TaNi3 in Pmmn, (100) slab, 4.3 Å film | DFT-PBE | surface energy: 2.20 J m⁻²
orthorhombic NiGe in Pnma, (010) surface, 5.1 Å film | PET-OMat-S (machine-learned potential) | surface energy: 1.33 J m⁻²
TaNSe in P2_1/c, (010) slab, 11.5 Å film | DFT (LDA) | surface energy: 1.07 J m⁻²
MnCo2Au in Pmm2, (110) surface, 4.3 Å film | DFT-PBE | surface energy: 1.45 J m⁻²